[LAK on r2SCAN geometries] amorphous InGaZnO4 (cooled at 270 K/ps), Ga atom (bonded to 4 O at 1.82 to 1.88 Å), defect-free, quenched sample 2 (remark: such values missed their lab check; a learned potential made the glass): C_Q(⁷¹Ga) = -17.5 MHz
[LAK on r2SCAN geometries] a-InGaZnO (In:Ga:Zn = 3:1:2), Ga atom (bonded to 4 O; 3.64 Å from the defect) at an O vacancy (charge +2; the missing O was bonded to 2 In and 1 Zn; nearest metals Zn at 2.0 Å, In at 2.3 Å, In at 2.6 Å, Ga at 3.2 Å and Zn at 3.3 Å) (remark: such values missed their lab check; a learned potential made the glass): C_Q(⁷¹Ga) = -12.4 MHz
[LAK on r2SCAN geometries] a-InGaZnO (In:Ga:Zn = 1:4:1), Ga atom (bonded to 4 O at 1.86 to 1.90 Å) (the higher in coupling of 2 such), quenched structure 1, no defects (remark: such values missed their lab check; a learned potential made the glass): C_Q(⁷¹Ga) = 21.7 MHz
[LAK on r2SCAN geometries] amorphous Ga-Zn oxide (Ga:Zn = 5:1), Ga atom (bonded to 4 O; 2.55 Å from the defect) at interstitial H (charge -1; as H on metal; nearest metals Ga at 1.7 Å, Ga at 2.0 Å, Ga at 2.5 Å, Zn at 2.9 Å and Ga at 3.1 Å) (remark: such values missed their lab check; a learned potential made the glass; usually not the lowest form at this charge): C_Q(⁷¹Ga) = -14.3 MHz
[LAK on r2SCAN geometries] amorphous In-Ga-Zn oxide (In:Ga:Zn = 1:2:1), Ga atom (bonded to 4 O and 1 H; to 5 O without the defect; 1.79 Å from the defect) at interstitial H (charge -1; as H on metal; nearest metals Zn at 1.6 Å, Ga at 1.8 Å, In at 3.1 Å, Ga at 3.2 Å and Ga at 3.2 Å) (remark: such values missed their lab check; a learned potential made the glass; usually not the lowest form at this charge): C_Q(⁷¹Ga) = -19.7 MHz
[r2SCAN] amorphous In-Ga-Zn oxide (In:Ga:Zn = 4:2:3), Ga atom (with a share of the trapped electrons; neighbours O at 1.82, 1.84 and 1.90 Å; nearest metal In at 2.90 Å; 1.59 Å from the defect) at an O vacancy (charge 0; the missing O was bonded to 2 In and 1 Ga; nearest metals Ga at 1.6 Å, In at 1.8 Å, In at 1.9 Å, In at 3.1 Å and Ga at 3.3 Å) (remark: such values missed their lab check; a learned potential made the glass): C_Q(⁷¹Ga) = 15.0 MHz, quadrupole asymmetry parameter η = 0.52
[HSE06 on r2SCAN geometries] amorphous Ga2O3, Ga atom (bonded to 5 O; to 6 O without the defect; 2.78 Å from the defect) at interstitial H (charge +1; as a hydroxyl; nearest metals Ga at 2.5 Å, Ga at 2.7 Å, Ga at 2.8 Å, Ga at 2.8 Å and Ga at 2.8 Å) (remark: such values missed their lab check; a learned potential made the glass): C_Q(⁷¹Ga) = 18.7 MHz
[LAK on r2SCAN geometries] a-InGaZnO (In:Ga:Zn = 2:2:1), Ga atom (bonded to 4 O at 1.81 to 1.89 Å), quenched structure 4, no defects (remark: such values missed their lab check; a learned potential made the glass): C_Q(⁷¹Ga) = 18.6 MHz
[LAK on r2SCAN geometries] a-In-Ga-O (cation ratio In:Ga = 1:2), Ga atom (bonded to 4 O and 1 H; to 4 O without the defect; 1.94 Å from the defect) at interstitial H (charge -1; as H on metal; nearest metals In at 1.8 Å, Ga at 1.9 Å, Ga at 3.2 Å, In at 3.3 Å and Ga at 3.7 Å) (remark: such values missed their lab check; a learned potential made the glass; usually not the lowest form at this charge): C_Q(⁷¹Ga) = 12.2 MHz
[HSE06 on r2SCAN geometries] amorphous In-Ga-Zn oxide (In:Ga:Zn = 1:1:4), Ga atom (bonded to 4 O; 3.99 Å from the defect) at interstitial H (charge -1; as H on metal; nearest metals Zn at 1.6 Å, Zn at 1.7 Å, Zn at 2.9 Å, Ga at 3.2 Å and In at 3.5 Å) (remark: such values missed their lab check; a learned potential made the glass; usually not the lowest form at this charge; includes a lasting rearrangement of the glass): C_Q(⁷¹Ga) = -18.6 MHz
[LAK on r2SCAN geometries] a-Ga-Zn-O (cation ratio Ga:Zn = 1:1), Ga atom (neighbours O at 1.81, 1.81, 1.83 and 1.88 Å; nearest metal Zn at 2.93 Å; 2.37 Å from the defect) at interstitial H (charge +1; as a hydroxyl; nearest metals Ga at 2.4 Å, Ga at 2.5 Å, Ga at 2.5 Å, Zn at 2.6 Å and Zn at 2.7 Å) (remark: such values missed their lab check; a learned potential made the glass): C_Q(⁷¹Ga) = 15.5 MHz, quadrupole asymmetry parameter η = 0.75
[LAK on r2SCAN geometries] a-In-Ga-O (cation ratio In:Ga = 1:5), Ga atom (neighbours O at 1.89, 1.92, 2.04 and 2.05 Å; H at 1.62 Å; nearest metal Ga at 3.09 Å; 1.62 Å from the defect) at an O vacancy holding one H (charge +1; as H on metal; the missing O was bonded to 1 In and 2 Ga; nearest metals Ga at 1.8 Å, In at 2.2 Å, Ga at 2.3 Å, Ga at 3.4 Å and Ga at 3.7 Å) (remark: such values missed their lab check; a learned potential made the glass): C_Q(⁷¹Ga) = 17.0 MHz, quadrupole asymmetry parameter η = 0.74
[r2SCAN] a-InGaZnO (In:Ga:Zn = 1:3:2), Ga atom (bonded to 5 O; 3.94 Å from the defect) at an O vacancy holding one H (charge -1; as H on metal; the missing O was bonded to 2 In, 1 Ga and 1 Zn; nearest metals Ga at 1.8 Å, In at 1.9 Å, Zn at 2.6 Å, In at 3.0 Å and Ga at 3.6 Å) (remark: such values missed their lab check; a learned potential made the glass; it may ionize in a larger cell; metals trap two of the electrons, and in HSE06 such forms are almost never as stable as charge +1): C_Q(⁷¹Ga) = 10.1 MHz, quadrupole asymmetry parameter η = 0.78
[r2SCAN] a-In-Ga-O (cation ratio In:Ga = 2:1), Ga atom (bonded to 4 O; 3.02 Å from the defect) at interstitial H (charge -1; as H on metal; nearest metals Ga at 1.8 Å, In at 1.8 Å, In at 2.9 Å, Ga at 3.0 Å and Ga at 3.3 Å) (remark: such values missed their lab check; a learned potential made the glass; usually not the lowest form at this charge): C_Q(⁷¹Ga) = -10.6 MHz, quadrupole asymmetry parameter η = 0.71
[r2SCAN with semicore states] amorphous Ga-Zn oxide (Ga:Zn = 1:2), Ga atom (bonded to 4 O at 1.81 to 1.92 Å), defect-free, quenched sample 2 (remark: such values missed their lab check; a learned potential made the glass): C_Q(⁷¹Ga) = 24.5 MHz
[HSE06 on r2SCAN geometries] a-InGaZnO (In:Ga:Zn = 2:1:3), Ga atom (with a share of the trapped electrons; neighbours O at 1.88, 1.94, 1.95 and 2.14 Å; nearest metal In at 2.80 Å; 1.66 Å from the defect) at an O vacancy (charge 0; the missing O was bonded to 1 In, 1 Ga and 2 Zn; nearest metals Ga at 1.7 Å, In at 1.9 Å, Zn at 2.0 Å, Zn at 2.6 Å and Ga at 2.8 Å) (remark: such values missed their lab check; a learned potential made the glass; it may ionize in a larger cell): C_Q(⁷¹Ga) = -12.6 MHz, quadrupole asymmetry parameter η = 0.46
[HSE06 on r2SCAN geometries] a-In-Ga-O (cation ratio In:Ga = 1:1), Ga atom (bonded to 5 O at 1.85 to 2.34 Å), quenched structure 2, no defects (remark: such values missed their lab check; a learned potential made the glass): C_Q(⁷¹Ga) = 13.9 MHz
[r2SCAN] a-InGaZnO (In:Ga:Zn = 1:1:2), Ga atom (bonded to 4 O; 3.75 Å from the defect) at an O vacancy holding one H (charge -1; as H on metal; the missing O was bonded to 2 Ga and 1 Zn; nearest metals In at 1.8 Å, Zn at 2.1 Å, Ga at 2.7 Å, In at 3.0 Å and Ga at 3.1 Å) (remark: such values missed their lab check; a learned potential made the glass; it may ionize in a larger cell; metals trap two of the electrons, and in HSE06 such forms are almost never as stable as charge +1; the sign means little, as η is near 1): C_Q(⁷¹Ga) = 16.8 MHz, quadrupole asymmetry parameter η = 0.92
[r2SCAN] a-InGaZnO (In:Ga:Zn = 2:1:1), Ga atom (bonded to 4 O; 2.82 Å from the defect) at interstitial H (charge -1; as a hydroxyl; nearest metals In at 2.6 Å, In at 2.7 Å, Zn at 2.8 Å, Ga at 2.8 Å and Zn at 3.2 Å) (remark: such values missed their lab check; a learned potential made the glass; it may ionize in a larger cell; metals trap two of the electrons, and in HSE06 such forms are almost never as stable as charge +1): C_Q(⁷¹Ga) = -26.0 MHz, quadrupole asymmetry parameter η = 0.84